C5HfTa3W (110) [No. 107], 8.9 Å film | DFT-PBEsol | work function: 3.7 eV
CNTaTi [No. 160], neutral boron interstitial, 28-atom cell, from the pure elements | rSCAN (remark: doubtful: it includes the strain energy of another functional's geometry) | formation energy: 3.8 eV